{"compound": "AsTeAt", "space_group": "P3m1", "method": "r²SCAN+rVV10 shifted to the HSE06 gap", "calculated E_onset − Eg [eV]": 0.15, "absorption threshold for vertical transitions at α = 10 μm⁻¹ [eV]": 1.44, "α_dir(589 nm) [per μm]": 51, "ideal PCE at 0.5 μm absorber thickness (direct transitions only) [%]": 28.6}
{"compound": "Hf6AlN", "space_group": "R-3", "method": "r2SCAN", "⟨V_Bader⟩(Hf) [Å^3]": 19.8, "⟨V_Bader⟩(Al) [Å^3]": 22.4, "⟨V_Bader⟩(N) [Å^3]": 11.9}
{"compound": "Cs3PuSb2Te6", "space_group": "C2/m", "method": "r²SCAN+rVV10", "calculated energy band gap [eV]": 0.95}
{"compound": "Sn4Cu2EuSr", "space_group": "Amm2, #38", "method": "r2SCAN", "⟨V_Bader⟩(Sr) [Å^3]": 20.1, "⟨V_Bader⟩(Eu) [Å^3]": 22.1, "⟨V_Bader⟩(Cu) [Å^3]": 18.1, "⟨V_Bader⟩(Sn) [Å^3]": 30.2}
{"compound": "Ga8Ag4La", "space_group": "I4/mmm, #139", "method": "r2SCAN", "La 5d projected DOS at the Fermi level (states/eV per La atom)": 0.56, "La 4f projected DOS at the Fermi level (states/eV per La atom)": 0.14, "Ag 4d projected DOS at the Fermi level (states/eV per Ag atom)": 0.064, "Ga 4s projected DOS at the Fermi level (states/eV per Ga atom)": 0.12, "Ga 4p projected DOS at the Fermi level (states/eV per Ga atom)": 0.23}
{"compound": "PdCoP2O7", "space_group": "C2, #5", "method": "r²SCAN+U", "shortest P–O distance [Å]": 1.49, "shortest Co–O distance [Å]": 1.96, "shortest Pd–O distance [Å]": 2.08}
{"compound": "PdCd2F8", "space_group": "C2/m, #12", "method": "r2SCAN", "volume [Å³/atom]": 13.5}
{"compound": "Au3PdSr2", "space_group": "Pmm2, #25", "method": "r2SCAN", "volume [Å³/atom]": 25.1}
{"compound": "Ca2Zn2As3", "space_group": "C2/m", "method": "r2SCAN", "hole effective mass along the b axis [m0]": 0.16, "valence-band hole effective mass at an angle of 3° to the reciprocal axis c* [m0]": 0.63, "valence-band hole effective mass at an angle of 3° to a [m0]": 3.0}
{"compound": "alpha-magnesium silver antimonide", "method": "r2SCAN", "effective mass of conduction electrons within the a–b plane [m0]": 0.31, "electron mass parallel to the c-axis [m0]": 1.1}
{"compound": "Zn2Y5Se2", "space_group": "Cmce, #64", "method": "r2SCAN", "4d-projected electron count per Y site in the occupied bands": 2.3, "occupied Y 4d band center relative to the Fermi level [eV]": -1.99, "3d-projected electron count per Zn site in the occupied bands": 9.9, "occupied Zn 3d band center relative to the Fermi level [eV]": -7.02, "4p-projected electron count per Se site in the occupied bands": 4.6, "occupied Se 4p band center relative to the Fermi level [eV]": -4.82}
{"compound": "In2PtZr", "space_group": "Cmcm, #63", "method": "r2SCAN", "calculated energy band gap [eV]": 0.00}
{"compound": "Pd3NiCr", "space_group": "C2/c, #15", "method": "r2SCAN", "Cr-site Vzz [×10²¹ V/m²]": 1.06, "asymmetry parameter of the electric field gradient at Cr": 0.11, "Cr quadrupolar coupling constant CQ (absolute value) [MHz]": 3.83, "max. NQR freq. (Cr) [MHz]": 1.92, "Ni-site Vzz [×10²¹ V/m²]": 1.13, "asymmetry parameter of the electric field gradient at Ni": 0.47}
{"compound": "SnMgLa", "space_group": "P63/mmc, #194", "method": "r2SCAN", "volume [Å³/atom]": 27.9}
{"compound": "NaIrIO6", "space_group": "P312", "method": "r2SCAN", "hole eff. mass (ab plane) [m0]": 2.1, "hole effective mass along the c axis [m0]": 24}
{"compound": "Au3ScBa2Sb4", "space_group": "P-4m2, #115", "method": "r²SCAN+rVV10", "elastic stiffness C11 [GPa]": 84.5, "elastic stiffness C12 [GPa]": 48.7, "elastic stiffness C13 [GPa]": 57.1, "elastic stiffness C33 [GPa]": 90.8, "elastic stiffness C44 [GPa]": 25.4, "elastic stiffness C66 [GPa]": 21.7}
{"compound": "NbZrGe", "space_group": "P4/nmm, #129", "method": "r2SCAN", "Zr 4d projected DOS at the Fermi level (states/eV per Zr atom)": 0.57, "Nb 4d projected DOS at the Fermi level (states/eV per Nb atom)": 0.55, "Ge 4s projected DOS at the Fermi level (states/eV per Ge atom)": 0.005, "Ge 4p projected DOS at the Fermi level (states/eV per Ge atom)": 0.071}
{"compound": "Hf3GeB", "space_group": "Cmcm, #63", "method": "r2SCAN", "reflectance at 450 nm [%]": 39, "reflectance at 550 nm [%]": 49, "reflectance at 633 nm [%]": 50, "reflectance at 650 nm [%]": 49}
{"compound": "Ba2Ag5Ga5", "space_group": "Amm2", "method": "r2SCAN", "unscreened free-carrier plasma energy ħω_p [eV]": 3.03, "smallest eigenvalue of the unscreened plasma frequency tensor [eV]": 2.77, "lowest plasmon energy ħω_pl [eV]": 10.42, "−ε′/ε″ (633 nm)": 0.31, "solar-weighted absorptance of an optically thick sample [%]": 39, "luminous transmittance T_lum for a 10 nm thin film [%]": 23}
{"compound": "RbNaAgAs", "space_group": "P21/m", "method": "r²SCAN+rVV10", "shortest Ag–As distance [Å]": 2.54, "shortest Na–As distance [Å]": 3.06, "shortest Rb–Na distance [Å]": 3.39}
{"compound": "VCoO4", "space_group": "Cmcm, #63", "method": "r²SCAN+U", "electron mass parallel to the c-axis [m0]": 1.3, "conduction-band effective mass along b [m0]": 2.2, "a-axis electron effective mass [m0]": 6.4}
{"compound": "Dy3Tb5N8", "space_group": "R-3m, #166", "method": "r²SCAN shifted to the HSE06 gap", "remark": "4f levels left out", "calculated E_onset − Eg [eV]": 0.27, "absorption threshold for vertical transitions at α = 10 μm⁻¹ [eV]": 1.22, "α_dir(589 nm) [per μm]": 22, "ideal PCE at 0.5 μm absorber thickness (direct transitions only) [%]": 21.7}
{"compound": "Zr3MoRh2", "space_group": "P-3m1", "method": "r2SCAN", "plasma energy ħω_p [eV]": 3.55, "root mean square (RMS) electron velocity on the Fermi surface [×10⁵ m/s]": 3.89, "figure of merit ρ0λ [×10⁻¹⁶ Ω m²]": 17.1, "lowest plasma frequency ωp [eV]": 3.25, "maximum plasma energy ħω_p [eV]": 3.69, "product of bulk resistivity and mean free path (ρ0λ) along the optimal axis [×10⁻¹⁶ Ω m²]": 15.8}
{"compound": "Fe2CaRbBr8", "space_group": "P-1, #2", "method": "r²SCAN+U+rVV10", "⟨q_Bader⟩(Rb) [e]": 0.88, "⟨q_Bader⟩(Ca) [e]": 1.57, "⟨q_Bader⟩(Fe) [e]": 1.31, "⟨q_Bader⟩(Br) [e]": -0.63}